Computed values

* wurtzite gallium nitride in P6₃mc, Na dopant on a Ga site, energetically preferred configuration in each charge state: DD-r2SCAN (remark: not checked against measurements) relaxation volume ΔV_rel of the -2 charge state, Fermi energy at the valence band edge 8.3 Å^3, charge-state -2 relaxation volume, Fermi level pinned to the conduction band edge -3.7 Å^3, gradient of formation energy against tensile biaxial strain, (001) plane, charge -2, p-type limit (EF at VBM) -135 meV/%, rate of change of formation energy with axial tensile strain, stress applied along [100] only, charge -2, electron chemical potential at the valence band maximum -45 meV/%
* amorphous In-Ga-Zn oxide (In:Ga:Zn = 3:1:1), O atom (bonded to 2 In, 1 Ga and 1 Zn; 3.99 Å from the defect) at an O vacancy holding one H (charge +1; as H on metal; the missing O was bonded to 1 In and 3 Zn; nearest metals Zn at 2.0 Å, Zn at 2.1 Å, Zn at 2.4 Å, In at 2.5 Å and In at 3.0 Å): r2SCAN meta-GGA (remark: not checked against measurements; a learned potential made the glass; without the cell's charged background, about 0.2 eV higher per unit of positive charge; with the core hole its sign may differ) initial-state ΔBE(O 1s) vs. the O mean in the defect-free film 0.68 eV, O 1s binding energy shift without final-state effects, relative to the same atom in the absence of the defect 0.50 eV
* the gas-phase reaction [GaMe2(NEt2)]2 → 2 GaMe2(NEt2): r2SCAN-D4//PBE0-D3(BJ) (remark: not checked against measurements) reaction enthalpy for dissociation at 298 K 183.6 kJ/mol
* H_i defect in amorphous Ga-Zn oxide, cation ratio Ga:Zn = 1:2, Δμ = 0 relative to ½H₂, EF = CBM, sample 4 with 156 atoms: DD-PBE0 (remark: a learned potential made the glass; not checked against measurements) E_form (q = +1, most stable site) -0.25 eV, ΔEf(q = -1) at the lowest-energy site, with q = -1 limited to the hydride -0.25 eV, formation energy at the energetically preferred site for a hydroxyl beside a pair of trapped electrons, net charge -1 -0.15 eV
* pristine anatase TiO₂(101), Mo atom (in ClMoO2; bonded to 2 O and Cl, and to O of the surface) of the adsorbed product of the step MoO2Cl2 → MoO2Cl* + Cl*, surface coverage 0.86 nm⁻²: HSE06 ΔSCF on r2SCAN+rVV10 geometries (remark: its lab check passed, but had no case like this; its calibration, in a metal, may not carry over; the product may have lower forms; less sure, as electrons probably drifted into a level that the hole pulls down; functionals disagree widely; less sure for a transition metal in a compound) binding energy Eb of the molybdenum 3d5/2 level with respect to the vacuum level of the surface without adsorbates (calibrated to one measured line) 238.91 eV
* the gas-phase protolysis ScBr3 + HI → ScBr2I + HBr: collision-limit rate theory on CCSD(T)//ωB97X-D3(BJ) (remark: the same calculation in ωB97M-V missed its lab check on rates; no saddle was found, and the real rate may be far lower) upper-bound log₁₀[k∞(100 °C)/(cm³ molec⁻¹ s⁻¹)] -10.8, upper-bound log₁₀[k∞(200 °C)/(cm³ molec⁻¹ s⁻¹)] -10.4, upper-bound log₁₀[k∞(300 °C)/(cm³ molec⁻¹ s⁻¹)] -10.2, upper-bound log₁₀[k∞(400 °C)/(cm³ molec⁻¹ s⁻¹)] -10.1
* gas-phase reaction Al(CH3CH(CH2)CH3)I2 → AlHI2 + CH3C(CH2)CH3: r2SCAN+rVV10//PBE0-D3(BJ) (remark: the same calculation in ωB97M-V missed its lab check) ΔHr(T = 298 K) 118.6 kJ/mol
* gaseous NbI4, name: niobium tetraiodide: binary-encounter-Bethe (BEB) theory on Hartree-Fock orbitals with an ωB97M-V threshold (remark: not checked against measurements; its ionization threshold is unsure; Hartree-Fock's electronic state may differ from DFT's) maximum total electron ionization cross section σ_max 24.1 Å², electron kinetic energy at the ionisation cross-section peak (E_peak) 56 eV